Q: What does r²SCAN give for W on Hf's site near the interface of monoclinic HfO2(001) on amorphous SiO2 (1.1 Å into the monoclinic HfO2 from interface 2, at a site bonded to 7 O) (remark: one site in one model; the same calculation in HSE06 missed its lab check)?
A: The transition level above valence band of monoclinic HfO2 (+2/+1) is 2.48 eV, the transition level above valence band of monoclinic HfO2 (+1/0) is 3.08 eV and the transition level above valence band of monoclinic HfO2 (0/-1) is 4.41 eV.